Computed values

With PBEsol on rescaled r2SCAN geometries, we obtain for a free-standing 1.71 nm thick (100) film of Rh (Fm-3m) (9 atomic layers, 300 K, current along [011]) (remark: not checked against measurements) a ballistic conductance per width of 39.0 G₀/nm, a ballistic conductance per cross-sectional area of 1.78 ×10¹⁵ S/m², a ratio to the bulk's ballistic conductance per area of 0.763 and a ratio to the bulk's conductivity (at the same constant relaxation time) of 0.600.

Calculations on a free-standing (10-10) slab, 3.08 nm thick, of MoP (P-6m2, No. 187) (22 atomic layers, unlike faces with the top one P-terminated, 300 K, current along [0001]) with PBEsol + non-self-consistent spin-orbit coupling on rescaled r2SCAN geometries (remark: not checked against measurements) yield a ballistic conductance per width (Fermi level shifted by -0.2 eV) of 25.2 G₀/nm, a ballistic conductance per width (Fermi level shifted by -0.1 eV) of 23.5 G₀/nm, a ballistic conductance per width (Fermi level shifted by +0.1 eV) of 22.6 G₀/nm and a ballistic conductance per width (Fermi level shifted by +0.2 eV) of 21.8 G₀/nm.